First-principles data

Calculations on a free-standing 1.6 nm thick (110) film of Ta2Si [I4/mcm] (15 atomic layers, both faces Ta-terminated and cut 0.75 Å above the next Si layer, 300 K, current along [1-1-1]) with PBEsol + non-self-consistent spin-orbit coupling on rescaled r2SCAN geometries (remark: not checked against measurements) yield a ballistic electrical conductance per unit transverse length of 9.55 G₀/nm, a specific ballistic conductance Gb/A of 0.465 ×10¹⁵ S/m², a conductance per unit cross section relative to bulk in the ballistic limit of 1.58 and a fraction of bulk conductivity at the same constant scattering time of 1.12. Calculations on one Cd atom on free-standing monolayer 1H-WS2 with two neighbouring S vacancies in the upper face (where it lands from above) with r2SCAN+rVV10 yield a net atomic charge of Cd from Bader analysis of 0.30 e, a Cd magnetic moment (Hirshfeld) of 0.60 Bohr magnetons, a M_tot of 2 Bohr magnetons and a shortest Cd-W distance of 3.03 Å. With rev-vdW-DF2, we obtain for Ni(CH3CH(CH2)CH3)Cl adsorbed on Al-terminated Ni2Al3(10-11) a shortest Ni–Al bond length between adsorbate and surface of 2.32 Å, a shortest C–Al bond length between adsorbate and surface of 2.09 Å, a shortest Cl–Al bond length between adsorbate and surface of 2.33 Å, a Ni–C bond length in the adsorbate of 2.29 Å, a longest intra-adsorbate C-C bond length of 1.54 Å and a Ni–Cl bond length in the adsorbate of 2.35 Å. Calculations on the first transition state in the aqueous cleavage of the Al-O bond of [Al(OH)3-OSi(OH)3]⁻ (a cluster model of a silicate of Al) by H2O2 (keeping its O-O bond) (3 further explicit waters, etchant at 1 mol/L, a path on which the metal first binds the new group; at this point: Al-O forms and H transfer) with B3LYP-D4/C-PCM yield an Al–O(leaving group) distance of 1.779 Å, an imaginary frequency magnitude of 628 cm⁻¹, an internuclear distance of the nascent Al–O bond of 2.100 Å and an entering group–reaction centre–leaving group angle of 85 °. Calculations on the reaction CHNH* → CH* + NH* on Al-terminated D0₂₃-ZrAl3(110) with r2SCAN+rVV10//rev-vdW-DF2 (remark: the same calculation in rev-vdW-DF2 missed its lab check) yield an Ea from the adsorbed reactant of 0.77 eV. With rev-vdW-DF2//r2SCAN+rVV10, we obtain for the reaction CaCl2* + pyridine(g) → CaCl2(py)* (py = pyridine) at a top Ca atom (originally bonded to 5 O) on clean (100) surface of CaO (1.37 nm² surface cell) (remark: not checked against measurements; a state may be metastable) a reaction energy ΔE for taking up the ligand of -0.82 eV. With r2SCAN ΔSCF on r2SCAN+rVV10 geometries, we obtain for a Cl atom (bonded to Hf; Cl-Hf 2.33 Å) of intact adsorbed HfCl4 on bare 4H-SiC(11-20) (adsorbed at an areal density of 0.93/nm²) (remark: its lab check passed, but had no case like this) a BE(Cl 2p3/2) relative to E_vac of the surface prior to adsorption (single-line experimental calibration) of 204.52 eV. With PBEsol ΔSCF on r2SCAN+rVV10 geometries, we obtain for a C atom (bonded to 3 H and Al; C-Al 2.03 Å) of intact adsorbed Al2Me6 on surface-hydroxylated (0001) α-Al2O3 (areal density of bridging OH = 15.3 nm⁻²) (adsorbed at an areal density of 0.73/nm²) (remark: its lab check passed, but had no case like this; partly dissociated, with a bond stretched by over 18%) a BE(C 1s) relative to E_vac of the surface prior to adsorption (single-line experimental calibration) of 288.04 eV. Calculations on CCHCCCHCHCC/Rh(100) with rev-vdW-DF2 (remark: this method missed its lab check) yield an E_form using CH4 gas and H2 gas as references of 8.16 eV. With r2SCAN+rVV10, we obtain for antipolar orthorhombic (Pbca) HfO2 with Ti on 12.5% of the cation sites (clamped to the polar phase's (111) plane at -2% biaxial strain, in its own lowest orientation, one quasi-random Hf28Ti4O64 cell) (remark: not checked against measurements) a shortest axis of the pseudocubic unit cell of 4.921 Å, a middle pseudocubic lattice parameter of 4.982 Å and a largest pseudocubic lattice parameter of 5.157 Å. Calculations on the reaction Al(Me-amd)(C2H5)2* → Al(Me-amd)(C2H5)* + C2H5* on Al/Cu-terminated θ-CuAl2(101) (Me-amd: N,N'-dimethylacetamidinate) with RPBE//rev-vdW-DF2 yield a transition-state energy relative to the gas-phase reactant of 0.48 eV. Calculations on a surface Ir atom (bonded to O and 9 Ir, and to Cl of the adsorbate; 1.0 Å below the adsorbate-free surface's top heavy atom) beside reacted MoCl5 (split into Cl4Mo (on Ir and O) and Cl (on Ir)) on Ir(111), with a quarter layer of O in fcc hollows (2×2) (coverage 0.98 per nm²) with r2SCAN+rVV10 (remark: other products may be lower) yield a bonded Ir–O distance of 2.03 Å, a min. Ir-Ir bond distance of 2.60 Å, a maximum Ir–Ir bond length of 2.93 Å and an Ir(surface)-Cl(adsorbate) bond distance of 2.40 Å. Calculations on a Zn atom (bonded to 4 O; 3.15 Å from the defect) at an O vacancy (charge 0; the missing O was bonded to 1 Ga and 3 Zn; nearest metals Ga at 1.5 Å, Zn at 1.6 Å, Zn at 2.7 Å, Zn at 2.8 Å and Zn at 3.1 Å) in amorphous Ga-Zn-O with Ga:Zn = 1:5 with r2SCAN (remark: not checked against measurements; a learned potential made the glass; with the core hole its sign may differ) yield an initial-state Zn 1s core-level shift (CLS) from the mean Zn binding energy in the defect-free film of -0.50 eV and an initial-state ΔBE(Zn 1s) vs. the same atom without the defect of -0.14 eV. Calculations on the reaction TiCpCl3* → Ti(cyclo[CCHCHCHCH])Cl3* + H* on Si-terminated C54-TiSi2(111) precovered with 3.3 (Cp) per nm² (surface cell area 1.82 nm²) with rev-vdW-DF2 (remark: this method missed its lab check on clean surfaces' barriers; a lower path may have been missed) yield an Ea from the adsorbed reactant of 1.74 eV and a transition-state energy relative to the gas-phase reactant of 1.09 eV. With ωB97M-V/SMD//B3LYP-D4 with no outer waters and a literature proton hydration energy, we obtain for [Sr(C3H3O4)(H2O)6]⁺ + H2O ⇌ [Sr(C3H2O4)(H2O)7] + H⁺ (aq) (ligand, in any protonation state: malonate) (remark: this method missed its lab check; the method's mean absolute error on like measurements is 4.1 log units) an ionisation constant pKa at 25 °C of 5.8 and a standard Gibbs free energy of reaction at 25 °C of 33.3 kJ/mol. Calculations on Ge at the Σ13 symmetric tilt grain boundary of bcc Mo with boundary plane (510) and tilt axis [001] (substitutional at the most compressed Mo site, one solute per 0.76 nm²) with r2SCAN (remark: this method missed its lab check) yield a segregation energy ΔE_seg from a bulk Mo substitutional site (negative if bound) of -0.55 eV. Calculations on SiClI* dissociation to SiI* + Cl* over Si-terminated HfSi(210) (lattice constants b < c < a) with rev-vdW-DF2 yield a r(Cl···Si) of the scissile bond in the transition structure of 2.95 Å, a transition-state imaginary-mode wavenumber with immobile slab atoms, sign dropped of 71 cm⁻¹, a q_ads(TS), net Bader charge of -0.87 e and a change in forward activation energy on including zero-point energy of -0.01 eV. Calculations on the reaction CH3Cl* → CH3* + Cl* on Hf/N-terminated HfN(100) with r2SCAN+rVV10//rev-vdW-DF2 (remark: the same calculation in rev-vdW-DF2 missed its lab check) yield an Ea from the adsorbed reactant of 0.03 eV and a transition-state energy relative to the gas-phase reactant of -0.66 eV. Calculations on a Zn atom (bonded to 4 O; to 5 O without the defect; 2.36 Å from the defect) at interstitial H (charge -1; as a hydroxyl; nearest metals Ga at 2.2 Å, Ga at 2.2 Å, Zn at 2.4 Å, Ga at 2.9 Å and Ga at 3.1 Å) in amorphous Ga-Zn-O with Ga:Zn = 2:1 with LAK on r2SCAN geometries (remark: such values missed their lab check; a learned potential made the glass; metals trap two of the electrons) yield a ⁶⁷Zn quadrupolar coupling constant C_Q of 23.6 MHz. With ωB97X-D3(BJ), we obtain for the gas-phase protolysis RhHF5 + H2 → RhH2F4 + HF a newly formed H–F bond distance in product 2 of 0.93 Å and a MBO of the newly formed H–F bond in product 2 of 0.97. With transition-state theory on rev-vdW-DF2//r2SCAN+rVV10, we obtain for the reaction O-H* + AsCl3 → O-AsCl2* + HCl (first ligand exchange) on hydroxylated monoclinic HfO2(-111), with 2.3 terminal OH and 2.3 bridging OH per nm² (1.31 nm² cell) (remark: r2SCAN+rVV10 missed its lab check on barriers; the products lie above the transition state; the reference surface relaxed to a lower form; the surface rearranged as it relaxed) a decadic logarithm of the unimolecular rate constant (s⁻¹) for reaction of the adsorbed complex at 100 °C of 8.2, a decadic logarithm of the unimolecular rate constant (s⁻¹) for reaction of the adsorbed complex at 200 °C of 9.1, a decadic logarithm of the unimolecular rate constant (s⁻¹) for reaction of the adsorbed complex at 300 °C of 9.6 and a decadic logarithm of the unimolecular rate constant (s⁻¹) for reaction of the adsorbed complex at 400 °C of 10.1. Calculations on the reaction Ga* + 3 HCl(g) + en(g) → Ga vacancy holding 3 H + GaCl3(en)(g) (en = ethylenediamine) at a top Ga atom (originally bonded to 3 O) on adsorbate-free β-Ga2O3(010) (1.37 nm² surface cell) with r2SCAN+rVV10 (remark: not checked against measurements; the surface is metastable, as it has a lower form) yield an energy change of the overall reaction per etched atom of -5.63 eV. With r2SCAN+rVV10, we obtain for the reaction O-Sn(NMe2)3* + N2H4 → O-Sn(NMe2)2(NHNH2)* + HNMe2 (co-reactant's ligand exchange; following O-H* + Sn(NMe2)4 → O-Sn(NMe2)3* + HNMe2; the grafted Sn is bonded to one O of the surface) on OH-terminated α-cristobalite SiO2(101) with 4.9 OH nm⁻² as single silanols (1.63 nm² supercell) a pre-reaction HOMO level of the slab relative to E_vac of -5.10 eV, an E_LUMO of the slab vs. vacuum (before the step) of -1.63 eV, a highest occupied level of the slab relative to the vacuum level after the reaction and removal of any gaseous product of -5.37 eV and a post-reaction slab LUMO (vs. vacuum, any volatile product removed) of -1.90 eV. Calculations on the reaction Si-O + CH3OH → Si-OCH3 + H-O of one molecule with one Si-O bond in bridged organosilica glass (SiCOH) with 25% CH2 and 75% O bridges (simulated as Si32C16O48H32) (one representative site, d(Si–O) = 1.62 Å, ∠Si–O–Si = 143°, attacked Si bound to 3 O + 1 C, leaving O to 2 Si) with PBE0-D3(BJ) on r2SCAN+rVV10 geometries (remark: barely checked against measurements; the glass is a bond-switching model; probably about 0.2 eV too low, to judge by coupled cluster on molecules; a higher saddle may lie on the way) yield a transition state energy ETS (referenced to the free gas and pristine glass) of 1.80 eV and an activation energy Ea from the lowest-energy pre-reaction state at the bond of 2.35 eV. With PBEsol, we obtain for Ru_4 on clean monoclinic WO3(001) (lowest total energy among the structures sampled, no cluster-surface reaction) (remark: the same calculation in r2SCAN+rVV10 missed its lab check; an atom lies within the surface; the flat form isn't level) a dissociation energy for loss of one atom as an isolated adatom of 2.70 eV. With HSE06 on r2SCAN+rVV10 geometries, we obtain for polar orthorhombic (Pca21) Hf0.5Zr0.5O2 with Ce on 12.5% of the cation sites (ε = +2% (biaxial), (001) film, Hf14Zr14Ce4O64 SQS supercell, uniform P reversal, oxygen moving across the cation planes via a Pbcm structure) (remark: not checked against measurements) a polarisation switching barrier of 192.5 meV per formula unit. Calculations on the etch reaction W(s) + CO(g) → W(CO)(g) of bulk W crystal [Im-3m] with r2SCAN+rVV10 (remark: not checked against measurements) yield an energy change of the overall reaction per etched atom of 7.02 eV. Calculations on vacancy-mediated migration of yttrium in NbAl3 [I4/mmm] (substitutional on the Al site, paired with V_Al) with PBEsol on r2SCAN geometries (remark: not checked against measurements) yield a solute–vacancy binding enthalpy at 0 K (positive when the pair is bound) of 0.32 eV. With HSE06, we obtain for a C dangling bond back-bonded to three Si atoms near the Al2O3/4H-SiC(0001) interface (0.9 Å into the 4H-SiC from interface 2, the C face, (000-1), of 4H-SiC against Al2O3, total charge 0, reaction: C-H → bare C + H on a nearby anion) (remark: one path at one site in one model; a higher saddle may be missing; this method missed its lab check) a forward energy barrier of 3.90 eV and a reverse activation energy of 0.83 eV. Calculations on Ta(NMe2)5 adsorbed on fluorinated anatase TiO2(101), with 5.2 terminal F and 5.2 bridging F per nm² (not dissociated, surface concentration 0.86E14 cm-2) with RPBE-D3//r2SCAN+rVV10 (remark: not checked against measurements; the gap nearly closes, so it's sensitive to the cell and method) yield an Ead (negative values indicate attraction to the surface) of -1.53 eV. Calculations on an ordered substitutional alloy with C occupying 1/8 of the P sites in InP [F-43m] (charge-neutral In8P7C cell with F-43m symmetry, sheared on the (111) plane in the [11-2] direction, remaining stresses relaxed to zero) with PBEsol yield a true shear stress τ at γ = 1.4% of 0.29 GPa, a true shear stress τ at γ = 3.5% of 0.72 GPa, a true shear stress τ at γ = 7% of 1.37 GPa, a true shear stress τ at γ = 10.5% of 1.95 GPa, a true shear stress τ at γ = 14% of 2.46 GPa and a true shear stress τ at γ = 17.5% of 2.88 GPa. Calculations on an ordered monolayer of the carboxylic acid C9H18O2 (R-COOH → RCOO* + ½ H2, R = octyl) on adsorbate-free θ-phase TaN(0001) with Ta as the top layer (coverage 5.38 molecules nm⁻², 2 per surface cell) with rev-vdW-DF2 (remark: not checked against measurements) yield a substrate work function before coating of 5.29 eV.